Relaxed structures from a DFT study of Si on Hf's site near the interface of monoclinic HfO2(001) on amorphous SiO2

They can include metastable forms and reference structures, such as a clean host or a free molecule. Learned potentials proposed many of the starting structures, and made any amorphous part.

A periodic cell (Hf49O178Si40, charge -2), relaxed in r2SCAN:
267
Lattice="11.4649 0 0 0.1224 11.5557 0 0 0 26.6217" pbc="T T T"
O 0.525 4.072 0.04
O 10.498 1.821 0.095
O 2.869 8.635 0.084
O 7.93 8.823 0.107
O 3.452 11.312 0.069
O 1.155 6.719 0.175
O 6.171 4.162 0.293
O 2.77 2.288 0.491
O 9.633 5.29 0.507
O 0.577 9.3 0.507
O 7.445 0.236 0.622
Hf 5.665 11.396 0.724
O 5.441 7.01 0.75
Hf 3.531 6.773 0.965
Hf 9.987 9.004 0.984
Hf 0.779 2.22 1.224
Hf 7.769 4.473 1.253
Hf 9.119 0.77 1.408
Hf 4.744 3.188 1.395
Hf 0.13 5.572 1.581
Hf 2.408 10.091 1.551
O 3.619 4.882 1.723
Hf 6.819 7.962 1.688
O 1.191 0.302 1.754
O 8.32 2.668 1.797
O 5.87 9.71 1.884
O 10.624 7.339 1.986
O 5.48 1.428 2.35
O 10.133 10.669 2.386
O 0.914 3.764 2.523
O 7.749 6.147 2.463
O 3.298 8.346 2.552
O 10.816 1.73 2.731
O 8.615 8.65 2.717
O 3.881 10.96 2.741
O 6.299 3.996 2.817
O 1.699 6.267 2.773
O 3.557 2.845 3.213
O 10.33 5.102 3.218
O 8.15 0.543 3.281
O 1.258 9.729 3.262
O 5.889 7.563 3.492
Hf 7.153 2.281 3.707
Hf 2.618 4.607 3.693
Hf 9.494 6.958 3.725
Hf 0.339 11.551 3.662
Hf 4.843 9.34 3.752
Hf 3.982 1.044 4.033
Hf 1.778 7.917 4.131
Hf 8.674 10.283 4.111
Hf 10.859 3.338 4.165
Hf 6.325 5.668 4.196
O 1.946 0.779 4.374
O 6.662 10.012 4.444
O 8.858 3.024 4.497
O 4.327 5.367 4.457
O 11.233 7.537 4.545
O 5.878 1.302 5.021
O 10.56 10.538 5.035
O 1.314 3.625 5.06
O 8.236 5.913 5.117
O 3.654 8.238 5.143
O 11.158 1.451 5.327
O 4.382 10.72 5.325
O 6.613 3.772 5.382
O 2.064 6.061 5.367
O 8.961 8.37 5.367
O 3.604 2.033 5.884
O 1.364 8.941 5.903
O 8.289 11.274 5.921
O 10.499 4.348 5.963
O 5.962 6.571 6.046
Hf 1.598 1.722 6.287
Hf 6.285 10.935 6.307
Hf 8.483 4.033 6.379
Hf 3.92 6.332 6.381
Hf 10.854 8.589 6.36
Hf 9.913 0.39 6.731
Hf 5.324 2.737 6.741
Hf 0.784 5.048 6.793
Hf 7.709 7.318 6.821
Hf 3.107 9.634 6.753
O 2.139 11.428 7.003
O 8.974 2.203 7.114
O 4.383 4.526 7.139
O 6.737 9.105 7.087
O 11.298 6.825 7.223
O 6.223 1.012 7.64
O 1.636 3.334 7.636
O 10.889 10.241 7.637
O 8.59 5.622 7.78
O 4.021 7.919 7.752
O 0.112 1.257 7.942
O 4.787 10.491 7.912
O 7.032 3.592 7.995
O 2.415 5.894 7.963
O 9.354 8.169 8.036
O 8.837 0.049 8.524
O 4.308 2.415 8.521
O 2.021 9.29 8.469
O 11.195 4.688 8.672
O 6.669 7.011 8.678
Hf 7.917 1.848 8.92
Hf 1.107 11.075 8.891
Hf 3.328 4.213 9.016
Hf 5.673 8.802 8.961
Hf 10.25 6.491 9.113
Hf 4.698 0.582 9.287
Hf 0.197 2.841 9.369
Hf 9.393 9.789 9.39
Hf 7.087 5.187 9.496
Hf 2.525 7.502 9.458
O 2.722 0.207 9.634
O 7.399 9.511 9.74
O 9.636 2.425 9.839
O 5.156 4.746 9.895
O 0.529 7.145 9.903
O 2.084 3.005 10.118
O 11.263 10.104 10.209
O 6.596 0.844 10.257
O 9.004 5.338 10.442
O 4.484 7.831 10.393
O 0.452 0.934 10.537
O 7.354 3.258 10.549
O 3.021 5.745 10.455
O 5.166 10.282 10.505
O 9.662 7.897 10.73
O 4.307 1.597 11.059
O 2.124 8.796 11.062
O 8.968 10.933 11.157
O 11.259 3.53 11.42
Hf 2.285 1.278 11.519
O 6.708 6.108 11.486
Hf 9.194 3.543 11.62
Hf 7.048 10.456 11.618
Hf 4.63 5.923 11.667
Hf 6.078 2.214 11.796
Hf 0.193 8.2 11.773
Hf 3.839 9.502 11.861
Hf 10.766 11.491 11.852
Si 1.044 4.516 12.117
Hf 8.392 7.01 12.332
O 2.962 11.161 12.311
O 7.521 8.754 12.395
O 4.938 3.866 12.475
O 11.031 9.795 12.732
O 9.586 1.599 12.814
O 7.161 0.65 12.894
O 2.454 2.825 12.877
O 4.097 7.841 13.014
O 7.564 3.051 13.067
O 9.318 4.855 13.113
O 10.442 6.988 13.131
O 1.46 7.345 13.067
O 5.419 10.538 13.093
O 0.633 0.677 13.189
O 3.452 5.561 13.403
Si 3.885 3.149 13.518
O 4.776 1.651 13.601
O 0.423 4.688 13.646
Si 8.201 1.679 13.653
Si 2.857 7.021 13.748
Si 10.549 5.535 13.924
Si 5 0.106 14.22
O 8.056 6.869 14.346
O 1.648 9.929 14.37
Si 0.828 11.355 14.525
O 3.802 3.49 15.068
O 10.798 11.02 15.125
O 3.882 11.158 15.088
O 8.175 1.685 15.284
O 2.621 7.563 15.297
O 6.099 0.272 15.401
O 10.418 5.357 15.537
O 9.037 9.031 15.497
Si 1.721 8.877 15.611
Si 8.234 7.625 15.731
O 1.485 0.546 15.769
O 0.159 8.632 15.987
Si 10.4 9.713 16.002
Si 6.847 1.425 16.223
Si 2.885 11.264 16.332
O 5.971 2.795 16.416
Si 4.58 3.653 16.446
O 6.79 7.891 16.398
O 4.76 5.244 16.684
O 2.437 9.765 16.797
O 9.002 6.851 16.976
Si 10.242 5.827 17.064
O 10.174 10.209 17.518
O 3.458 0.479 17.569
O 3.563 3.127 17.589
O 0.132 6.549 17.573
O 7.171 0.846 17.706
O 4.591 7.772 17.663
Si 6.114 8.35 17.769
Si 4.204 6.205 17.867
O 6.366 9.933 17.87
O 2.63 6.046 18.121
O 10.009 4.663 18.221
Si 3.108 1.822 18.399
O 1.528 1.826 18.719
Si 7.033 11.14 18.709
Si 1.197 6.374 18.759
Si 10.061 10.602 19.056
O 4.999 5.673 19.18
O 6.679 7.712 19.173
O 10.795 0.387 19.338
O 8.474 10.786 19.392
O 1.289 7.727 19.622
O 3.983 1.818 19.747
Si 10.712 4.384 19.684
O 0.669 5.167 19.708
Si 0.393 1.495 19.825
O 5.921 11.416 19.852
O 10.986 2.833 20.019
Si 6.143 6.438 20.012
O 10.731 9.438 19.974
O 7.377 5.452 20.303
Si 0.718 8.934 20.498
O 1.828 10.127 20.452
Si 4.819 0.822 20.692
O 9.801 4.897 20.928
O 1.166 1.002 21.186
O 5.444 6.813 21.441
O 5.865 1.707 21.54
Si 8.327 5.038 21.543
O 3.672 0.017 21.551
Si 2.192 11.249 21.578
O 5.217 4.188 21.968
O 0.562 8.479 22.05
O 7.754 3.62 22.151
Si 6.256 3.013 22.383
Si 5.024 5.698 22.539
O 8.285 6.228 22.667
O 1.708 10.621 23.016
O 3.536 5.827 23.092
Si 0.743 9.338 23.408
O 5.999 5.833 23.823
O 6.074 2.502 23.916
O 10.764 9.809 23.934
Si 7.383 6.619 23.979
O 10.115 0.691 24.323
O 1.702 4.677 24.349
O 7.085 8.175 24.253
O 11.241 2.969 24.404
O 8.267 10.402 24.496
O 3.542 1.434 24.578
Si 3.212 5.182 24.558
O 1.335 8.412 24.588
O 10.699 5.485 24.739
Si 9.795 10.755 24.801
Si 4.813 2.439 24.911
O 4.138 3.897 24.921
Si 0.327 4.348 25.057
Si 11.094 1.594 25.198
O 8.142 6.025 25.281
Si 7.255 9.414 25.31
O 1.129 1.036 25.628
O 3.441 6.234 25.699
O 5.926 10.202 25.724
Si 9.681 6.21 25.764
Si 2.759 1.082 25.963
O 10.132 7.721 25.981
Si 1.371 8.209 26.19
O 5.22 1.833 26.373
O 9.969 10.75 26.413

A periodic cell (Hf49O178Si40), relaxed in r2SCAN:
267
Lattice="11.4649 0 0 0.1224 11.5557 0 0 0 26.6217" pbc="T T T"
O 10.49 1.839 0.129
O 0.532 4.089 0.076
O 2.872 8.66 0.089
O 7.927 8.818 0.114
O 3.444 11.336 0.102
O 1.188 6.738 0.241
O 6.149 4.179 0.338
O 2.776 2.311 0.521
O 9.613 5.305 0.524
O 0.573 9.308 0.525
O 7.444 0.252 0.635
O 5.459 7.024 0.741
Hf 5.674 11.397 0.669
Hf 3.55 6.791 0.927
Hf 9.978 9.016 0.99
Hf 0.773 2.237 1.248
Hf 7.753 4.496 1.283
Hf 9.111 0.792 1.426
Hf 4.706 3.202 1.401
Hf 0.109 5.588 1.605
Hf 2.383 10.101 1.562
Hf 6.802 8 1.696
O 1.17 0.318 1.794
O 8.291 2.688 1.845
O 3.59 4.924 1.767
O 5.825 9.737 1.899
O 10.607 7.358 2.029
O 5.441 1.451 2.381
O 10.105 10.693 2.421
O 7.72 6.174 2.494
O 0.876 3.778 2.565
O 3.252 8.345 2.57
O 8.588 8.677 2.743
O 10.791 1.749 2.766
O 3.817 10.962 2.806
O 6.27 4.023 2.86
O 1.614 6.261 2.887
O 3.5 2.859 3.227
O 10.274 5.111 3.239
O 8.111 0.56 3.306
O 1.209 9.735 3.28
O 5.849 7.581 3.507
Hf 0.174 0.001 3.678
Hf 7.114 2.294 3.717
Hf 2.587 4.622 3.726
Hf 9.459 6.974 3.737
Hf 4.799 9.353 3.764
Hf 3.941 1.063 4.035
Hf 8.627 10.305 4.125
Hf 10.819 3.36 4.181
Hf 6.279 5.695 4.204
Hf 1.734 7.941 4.151
O 1.899 0.788 4.425
O 4.281 5.396 4.512
O 6.611 10.037 4.482
O 8.816 3.036 4.554
O 11.188 7.547 4.608
O 5.827 1.321 5.064
O 1.264 3.658 5.116
O 10.502 10.561 5.076
O 8.182 5.939 5.156
O 3.605 8.264 5.168
O 11.106 1.48 5.372
O 6.562 3.791 5.427
O 8.905 8.395 5.396
O 4.335 10.741 5.367
O 2.031 6.098 5.494
O 3.55 2.075 5.891
O 1.315 9.012 5.924
O 10.454 4.408 5.99
O 8.226 11.309 5.957
O 5.913 6.592 6.085
Hf 1.554 1.742 6.293
Hf 6.23 10.969 6.33
Hf 8.432 4.062 6.399
Hf 3.894 6.356 6.427
Hf 10.805 8.639 6.369
Hf 5.266 2.755 6.737
Hf 3.066 9.678 6.743
Hf 9.834 0.436 6.758
Hf 0.719 5.08 6.827
Hf 7.662 7.347 6.828
O 6.646 9.116 7.112
O 2.118 11.479 7.085
O 8.917 2.264 7.203
O 4.298 4.528 7.175
O 11.311 6.895 7.303
O 6.157 1.059 7.711
O 1.576 3.351 7.718
O 10.816 10.289 7.685
O 8.521 5.647 7.838
O 3.936 7.984 7.769
O 0.041 1.268 7.971
O 6.93 3.633 8.046
O 9.299 8.199 8.035
O 4.729 10.539 7.962
O 2.412 5.897 8.175
O 4.175 2.414 8.521
O 1.922 9.316 8.489
O 8.766 0.116 8.565
O 11.084 4.721 8.657
O 6.612 7.04 8.725
Hf 1.045 11.139 8.926
Hf 7.806 1.886 8.989
Hf 3.261 4.175 9.028
Hf 5.621 8.814 8.957
Hf 10.189 6.554 9.12
Hf 4.642 0.617 9.337
Hf 0.057 2.87 9.328
Hf 2.388 7.633 9.439
Hf 9.352 9.839 9.391
Hf 7.026 5.194 9.501
O 2.658 0.241 9.746
O 7.338 9.594 9.705
O 9.564 2.457 9.91
O 4.948 4.969 9.887
O 0.492 7.113 9.997
O 1.9 3.16 10.296
O 11.245 10.144 10.252
O 6.468 0.875 10.369
O 4.312 7.678 10.385
O 8.906 5.437 10.514
O 5.08 10.207 10.537
O 0.426 1.001 10.586
O 7.247 3.328 10.6
O 9.645 7.992 10.674
O 4.187 1.777 11.041
O 2.555 5.358 11.02
O 2.101 8.874 11.078
O 8.956 10.975 11.15
O 11.302 3.773 11.235
O 6.614 6.13 11.522
Hf 2.285 1.232 11.608
Hf 9.141 3.587 11.639
Hf 7.036 10.486 11.619
Si 1.385 4.277 11.709
Hf 4.638 5.995 11.667
Hf 0.152 8.33 11.775
Hf 10.603 0.006 11.886
Hf 3.837 9.472 11.946
Hf 5.917 2.195 12.021
Hf 8.4 7.035 12.274
O 7.542 8.754 12.303
O 3.027 11.154 12.383
O 4.859 4.003 12.583
O 2.342 3.195 12.714
O 9.62 1.681 12.825
O 10.986 9.882 12.79
O 7.246 0.632 12.912
O 0.778 5.05 13.05
O 10.454 7.01 12.974
O 4.077 7.69 13.02
O 7.562 3.078 13.086
O 1.456 7.498 13.101
O 5.483 10.356 13.121
O 0.71 0.721 13.196
O 9.575 4.734 13.171
O 4.853 1.392 13.549
Si 3.558 3.91 13.576
Si 8.223 1.706 13.678
O 3.311 5.527 13.692
Si 10.856 5.569 13.693
Si 2.774 7.077 13.842
O 8.079 6.861 14.232
Si 5.216 11.509 14.257
O 1.668 9.948 14.398
Si 0.904 11.402 14.557
O 3.704 3.289 15.019
O 4.003 10.934 15.143
O 10.877 11.1 15.176
O 8.186 1.696 15.3
O 10.979 5.401 15.317
O 6.219 0.124 15.413
O 2.611 7.611 15.367
O 9.102 9.031 15.37
Si 8.364 7.588 15.625
O 1.659 0.594 15.721
Si 1.706 8.932 15.681
O 0.149 8.675 16.004
Si 10.398 9.762 15.985
Si 6.858 1.349 16.227
O 5.906 2.68 16.344
Si 2.995 11.243 16.345
Si 4.53 3.545 16.391
O 6.984 7.811 16.415
O 4.697 5.156 16.517
O 9.25 6.715 16.685
Si 10.547 5.782 16.854
O 2.404 9.809 16.866
O 3.605 0.468 17.544
O 0.322 6.579 17.51
O 4.716 7.696 17.53
O 10.073 10.21 17.49
O 3.539 3.094 17.576
O 7.18 0.822 17.725
Si 6.223 8.295 17.733
Si 4.298 6.139 17.759
O 6.432 9.883 17.841
O 10.246 4.612 18
O 2.752 6.04 18.149
Si 3.166 1.77 18.406
O 1.588 1.673 18.693
Si 7.047 11.096 18.717
Si 1.31 6.371 18.76
O 5.167 5.558 18.993
Si 10.054 10.567 19.051
O 6.736 7.668 19.155
O 10.809 0.337 19.324
O 8.479 10.758 19.427
Si 10.797 4.351 19.544
O 4.042 1.809 19.748
O 0.742 5.149 19.658
O 1.356 7.704 19.652
Si 0.424 1.435 19.794
O 5.91 11.352 19.839
O 11.056 2.804 19.896
Si 6.19 6.361 19.936
O 10.759 9.379 19.909
O 7.41 5.386 20.271
Si 0.737 8.914 20.496
O 1.836 10.116 20.46
Si 4.85 0.786 20.698
O 9.826 4.842 20.76
O 1.166 0.985 21.187
O 5.396 6.718 21.317
O 5.924 1.64 21.545
Si 8.392 4.981 21.479
O 3.68 0.011 21.554
Si 2.201 11.239 21.585
O 5.251 4.119 21.948
O 7.807 3.579 22.127
O 0.544 8.487 22.055
Si 6.31 2.964 22.368
Si 5.045 5.642 22.473
O 8.367 6.18 22.606
O 1.722 10.611 23.029
O 3.57 5.773 23.07
Si 0.747 9.336 23.415
O 6.048 5.841 23.728
O 6.101 2.478 23.914
Si 7.446 6.597 23.901
O 10.78 9.822 23.969
O 7.154 8.156 24.217
O 10.117 0.708 24.354
O 11.232 2.994 24.439
O 1.743 4.644 24.383
Si 3.251 5.168 24.547
O 8.278 10.409 24.514
O 3.546 1.45 24.6
O 1.325 8.397 24.602
O 10.757 5.521 24.775
Si 9.805 10.768 24.821
Si 4.84 2.436 24.909
O 4.191 3.904 24.951
Si 0.356 4.359 25.085
Si 11.087 1.618 25.226
O 8.176 6.006 25.226
Si 7.277 9.386 25.286
O 1.126 1.075 25.677
O 3.459 6.245 25.677
O 5.942 10.172 25.716
Si 9.687 6.212 25.766
Si 2.761 1.108 25.983
O 10.137 7.721 26.021
Si 1.371 8.218 26.203
O 5.231 1.836 26.385
O 9.964 10.765 26.442

A periodic cell (Hf49O178Si40), relaxed in r2SCAN:
267
Lattice="11.4649 0 0 0.1224 11.5557 0 0 0 26.6217" pbc="T T T"
O 10.496 1.837 0.129
O 0.543 4.081 0.072
O 2.882 8.65 0.089
O 7.936 8.809 0.116
O 3.448 11.327 0.093
O 1.195 6.73 0.24
O 6.16 4.167 0.332
O 2.784 2.3 0.516
O 9.625 5.296 0.524
O 0.581 9.301 0.521
O 7.448 0.244 0.636
O 5.471 7.011 0.734
Hf 5.678 11.389 0.674
Hf 3.562 6.779 0.929
Hf 9.989 9.005 0.991
Hf 0.782 2.227 1.244
Hf 7.763 4.483 1.278
Hf 9.119 0.778 1.423
Hf 4.716 3.191 1.393
Hf 0.12 5.576 1.604
Hf 2.393 10.091 1.556
Hf 6.813 7.984 1.693
O 1.178 0.305 1.787
O 8.3 2.675 1.84
O 3.603 4.912 1.766
O 5.838 9.721 1.895
O 10.62 7.347 2.03
O 5.449 1.44 2.369
O 10.115 10.678 2.42
O 7.732 6.158 2.493
O 0.888 3.764 2.563
O 3.263 8.332 2.564
O 8.599 8.659 2.741
O 10.801 1.737 2.761
O 3.833 10.951 2.792
O 6.279 4.01 2.854
O 1.628 6.244 2.884
O 3.512 2.845 3.224
O 10.286 5.097 3.237
O 8.122 0.545 3.305
O 1.222 9.72 3.275
O 5.854 7.56 3.5
Hf 7.126 2.282 3.713
Hf 2.596 4.604 3.726
Hf 9.47 6.956 3.735
Hf 0.309 11.543 3.671
Hf 4.808 9.335 3.755
Hf 3.954 1.049 4.029
Hf 1.744 7.924 4.145
Hf 8.639 10.288 4.117
Hf 10.828 3.346 4.179
Hf 6.289 5.678 4.202
O 1.913 0.775 4.415
O 8.826 3.03 4.545
O 4.292 5.372 4.514
O 6.625 10.009 4.475
O 11.2 7.52 4.607
O 5.838 1.304 5.048
O 1.275 3.637 5.115
O 10.515 10.541 5.067
O 8.194 5.918 5.158
O 3.614 8.243 5.159
O 11.119 1.458 5.358
O 6.572 3.774 5.421
O 8.918 8.372 5.398
O 4.345 10.72 5.355
O 2.042 6.075 5.497
O 3.564 2.054 5.895
O 1.323 8.986 5.914
O 10.467 4.389 5.995
O 8.24 11.281 5.951
O 5.925 6.576 6.082
Hf 1.567 1.721 6.288
Hf 6.244 10.938 6.318
Hf 8.44 4.055 6.397
Hf 3.906 6.33 6.426
Hf 10.818 8.606 6.368
Hf 9.858 0.403 6.735
Hf 5.283 2.738 6.735
Hf 3.073 9.653 6.729
Hf 0.733 5.058 6.835
Hf 7.674 7.327 6.83
O 6.661 9.093 7.122
O 2.118 11.447 7.063
O 8.933 2.235 7.165
O 4.32 4.512 7.188
O 11.322 6.871 7.315
O 6.17 1.034 7.676
O 1.592 3.328 7.719
O 10.831 10.26 7.668
O 8.537 5.634 7.848
O 3.943 7.959 7.761
O 4.736 10.501 7.944
O 0.054 1.248 7.954
O 6.953 3.62 8.037
O 9.308 8.177 8.043
O 2.422 5.872 8.181
O 4.206 2.391 8.537
O 1.922 9.282 8.469
O 8.792 0.085 8.553
O 11.104 4.697 8.675
O 6.609 7.012 8.725
Hf 7.861 1.865 8.936
Hf 1.027 11.095 8.902
Hf 3.289 4.158 9.048
Hf 5.606 8.774 8.962
Hf 10.193 6.524 9.132
Hf 4.656 0.574 9.298
Hf 0.109 2.845 9.328
Hf 2.388 7.606 9.432
Hf 9.335 9.804 9.397
Hf 7.006 5.194 9.532
O 2.662 0.191 9.703
O 7.327 9.553 9.723
O 9.604 2.455 9.887
O 4.97 4.9 9.932
O 0.491 7.08 10.014
O 11.215 10.116 10.238
O 6.522 0.837 10.279
O 1.966 3.071 10.291
O 4.278 7.639 10.387
O 8.92 5.402 10.548
O 5.077 10.182 10.521
O 0.41 0.946 10.556
O 7.286 3.284 10.559
O 9.617 7.962 10.691
O 2.582 5.272 11.014
O 4.251 1.623 11.062
O 2.071 8.875 11.054
O 8.918 10.954 11.169
O 11.39 3.719 11.265
Hf 2.261 1.163 11.539
O 6.617 6.106 11.545
Hf 9.231 3.583 11.636
Hf 7 10.482 11.613
Hf 6.046 2.226 11.822
Si 1.479 4.205 11.786
Hf 4.581 5.936 11.787
Hf 0.165 8.257 11.805
Hf 3.794 9.463 11.913
Hf 10.71 11.502 11.876
Hf 8.36 7.043 12.281
O 7.47 8.763 12.349
O 2.96 11.127 12.401
O 4.928 3.889 12.53
O 2.417 3.021 12.717
O 9.579 1.622 12.801
O 10.954 9.818 12.778
O 7.132 0.734 12.889
O 7.585 3.129 13.034
O 10.47 6.897 12.957
O 4.117 7.806 13.037
O 0.877 4.967 13.12
O 1.501 7.466 13.097
O 5.406 10.584 13.071
O 0.65 0.689 13.182
O 9.695 4.58 13.244
Si 3.84 3.206 13.547
O 4.615 1.656 13.574
O 3.482 5.575 13.554
Si 8.197 1.752 13.655
Si 10.933 5.493 13.723
Si 2.85 7.041 13.834
Si 4.952 0.124 14.223
O 8.073 6.819 14.233
O 1.635 9.95 14.396
Si 0.835 11.383 14.55
O 3.656 3.418 15.103
O 3.896 11.076 15.104
O 10.809 11.053 15.152
O 6.078 0.355 15.35
O 8.159 1.75 15.275
O 11.035 5.39 15.353
O 2.634 7.614 15.356
O 9.099 8.961 15.397
Si 8.348 7.526 15.642
O 1.536 0.604 15.739
Si 1.718 8.923 15.665
O 0.164 8.657 16.01
Si 10.39 9.714 15.993
Si 6.822 1.484 16.213
Si 2.909 11.301 16.349
O 5.928 2.846 16.353
Si 4.526 3.68 16.438
O 6.973 7.775 16.439
O 4.699 5.28 16.559
O 9.213 6.624 16.687
O 2.409 9.83 16.845
Si 10.546 5.747 16.872
O 3.539 0.549 17.519
O 10.077 10.179 17.496
O 3.578 3.189 17.642
O 0.262 6.598 17.562
O 4.703 7.803 17.573
O 7.139 0.888 17.682
Si 6.236 8.34 17.741
Si 4.273 6.25 17.794
O 6.495 9.927 17.782
O 10.264 4.566 18.011
O 2.724 6.126 18.157
Si 3.156 1.847 18.416
O 1.578 1.782 18.705
Si 7.054 11.154 18.677
Si 1.278 6.391 18.786
O 5.126 5.662 19.039
Si 10.061 10.602 19.04
O 6.735 7.742 19.183
O 10.849 0.358 19.275
O 8.489 10.857 19.395
Si 10.8 4.348 19.565
O 0.751 5.139 19.67
O 1.304 7.715 19.686
Si 0.43 1.463 19.802
O 4.029 1.821 19.757
O 5.902 11.374 19.793
O 10.732 9.43 19.946
O 11.033 2.807 19.965
Si 6.19 6.431 19.963
O 7.404 5.433 20.264
Si 0.708 8.938 20.518
O 1.83 10.118 20.467
Si 4.85 0.791 20.683
O 9.819 4.876 20.755
O 1.181 0.987 21.181
O 5.427 6.763 21.368
O 3.693 0.003 21.544
O 5.928 1.647 21.524
Si 8.383 5.004 21.468
Si 2.211 11.239 21.585
O 5.253 4.137 21.934
O 7.802 3.593 22.1
O 0.524 8.506 22.074
Si 6.307 2.974 22.349
Si 5.055 5.653 22.487
O 8.361 6.187 22.612
O 1.734 10.619 23.034
O 3.576 5.778 23.074
Si 0.757 9.348 23.43
O 6.054 5.819 23.751
O 6.098 2.48 23.894
Si 7.446 6.59 23.913
O 10.798 9.832 23.999
O 7.15 8.147 24.225
O 10.107 0.712 24.361
O 11.233 2.991 24.436
O 1.75 4.634 24.376
Si 3.256 5.161 24.546
O 8.284 10.398 24.517
O 3.55 1.444 24.591
O 1.341 8.395 24.602
O 10.767 5.518 24.774
Si 9.805 10.771 24.833
Si 4.845 2.429 24.899
O 4.195 3.897 24.95
Si 0.363 4.353 25.081
Si 11.089 1.617 25.225
O 8.185 6 25.233
Si 7.28 9.379 25.291
O 1.129 1.07 25.671
O 3.461 6.235 25.68
O 5.946 10.165 25.719
Si 9.698 6.205 25.768
Si 2.766 1.1 25.975
O 10.147 7.715 26.021
Si 1.381 8.209 26.202
O 5.239 1.826 26.373
O 9.964 10.766 26.453
